C6H8N2O4S (P21/m, No. 11) by rVV10 (remark: doubtful) => hole effective mass mh* harmonically averaged over directions 7.406 m_0
C4H10Se (P21, No. 4) by optB88-vdW => hole effective mass mh* harmonically averaged over directions 4.973 m_0
FrK2NbO4 (I-42m, No. 121) by SCAN => hole effective mass mh* harmonically averaged over directions 2.998 m_0
BaPbIn4O8 (Pm, No. 6) by vdW-DF3-opt2 (remark: doubtful) => hole effective mass mh* harmonically averaged over directions 2.930 m_0
Cu2Ga4AsPSe4 (C222) by r2SCAN => hole effective mass mh* harmonically averaged over directions 0.179 m_0
HgInTeI (P3m1), -1.6% biaxial strain in the (0001) plane by MGGAC => hole effective mass mh* harmonically averaged over directions 0.451 m_0
Ba2ScBiO6 (Fm-3m, No. 225) by AK13 (remark: doubtful) => hole effective mass mh* harmonically averaged over directions 1.439 m_0
Be2Zn2STe3 (Pmm2), at 2 GPa by PBEsol => hole effective mass mh* harmonically averaged over directions 0.283 m_0, median energy of optical excitations 5.060 eV
Al5As4Sb (I-4, No. 82), +0.75% axial strain in the [001] direction by r2SCAN => hole effective mass mh* harmonically averaged over directions 0.274 m_0, strain energy per atom 0.324 meV/atom, applied uniaxial stress (σ > 0 for tension) 0.582 GPa
TeAsI (P21/m, No. 11) by r2SCAN+D3(BJ) => hole effective mass mh* harmonically averaged over directions 0.650 m_0, shear modulus (VRH average) 10.61 GPa, modulus of elasticity (Hill average) 27.13 GPa, relative total energy (P3m1 phase taken as zero) -1.19 meV/atom, Poisson's ratio (Voigt–Reuss–Hill average) 0.278
Na3BrI2 (P1, No. 1), P1 configuration, 50% heteroatomic pairs by PBEsol (remark: doubtful) => hole effective mass mh* harmonically averaged over directions 1.362 m_0
Zn2Sc3AlO8 (R-3m, No. 166), using the Zn2Ga3AlO8 cell parameters by PBEsol => hole effective mass mh* harmonically averaged over directions 0.915 m_0
hcp Ar (P63/mmc) by optB86b-vdW (remark: doubtful) => hole effective mass mh* harmonically averaged over directions 3.684 m_0
AsOF (Cc, No. 9), +1% isotropic strain within the (100) plane by rVV10 => hole effective mass mh* harmonically averaged over directions 1.481 m_0, strain energy per atom 0.483 meV/atom, avg. in-plane stress (+ = tension) 0.459 GPa
Li3Hg2In3Se8 (P-4, No. 81) by r2SCAN => hole effective mass mh* harmonically averaged over directions 0.415 m_0
MgMn2GeO6 (R3, No. 146) by r2SCAN (remark: not the ground state) => hole effective mass mh* harmonically averaged over directions 1.172 m_0, largest local spin magnetic moment μ_spin 4.369 Bohr magnetons
HgBH5 (C2/c, No. 15) by PBEsol => hole effective mass mh* harmonically averaged over directions 0.642 m_0
Ba2AuP (R3m) by HSE06 (remark: doubtful) => hole effective mass mh* harmonically averaged over directions 2.249 m_0
CdTlN3O6 (R3) by mTASK (remark: doubtful) => hole effective mass mh* harmonically averaged over directions 1.594 m_0
MgZnS2 (Pmc21, No. 26), -3.6% axial strain in the [010] direction by PBEsol+D3(BJ) => hole effective mass mh* harmonically averaged over directions 0.589 m_0
Mg2PbCl6 (P-31m, No. 162), -1.5% isotropic strain within the (0001) plane by TM (remark: doubtful) => hole effective mass mh* harmonically averaged over directions 1.392 m_0
RbBeAs (P63/mmc, No. 194) by r2SCAN => hole effective mass mh* harmonically averaged over directions 0.330 m_0, shear modulus (VRH average) 31.41 GPa, modulus of elasticity (Hill average) 75.17 GPa, elastic stiffness coefficient c11 112.7 GPa, elastic stiffness coefficient c12 24.63 GPa
Bi2AlS4Cl (C2/m, No. 12), at 1.5 gigapascals by mBEEF => hole effective mass mh* harmonically averaged over directions 0.652 m_0
ZnS (zinc sulfide) (P3m1, No. 156) by PBEsol => hole effective mass mh* harmonically averaged over directions 0.392 m_0; vs measured: ZnS (phase not stated): hole mass = 0.59 m_e
C4Cl4S3 (P-1, No. 2) by r2SCAN+rVV10 (remark: doubtful) => hole effective mass mh* harmonically averaged over directions 3.729 m_0
C6NH6Br3 (P21/m, No. 11), -3% isotropic strain within the (001) plane by vdW-DF-cx => hole effective mass mh* harmonically averaged over directions 2.788 m_0
Cu2ZnI4 (Fmm2) by PBEsol (remark: doubtful: it relaxed to a cell whose proportions differ from the given one's by over 8%) => hole effective mass mh* harmonically averaged over directions 0.542 m_0
CsCl-type thallium bromide (Pm-3m, No. 221) by WC => hole effective mass mh* harmonically averaged over directions 0.397 m_0; vs measured: hole mass = 0.7 m_e (cubic, polaron)
HgBe3S3Te (P3m1) by TASK => hole effective mass mh* harmonically averaged over directions 0.366 m_0
Y4Hf3Zr3O18 (Cm, No. 8) by PBEsol => hole effective mass mh* harmonically averaged over directions 1.277 m_0
C4Br6 (C2/m, No. 12) by PBEsol+D3(BJ) => hole effective mass mh* harmonically averaged over directions 1.806 m_0
TiSOCl6 (P-1, No. 2), -3% (001) biaxial strain, out-of-plane dimension fixed by SOGGA11 => hole effective mass mh* harmonically averaged over directions 2.747 m_0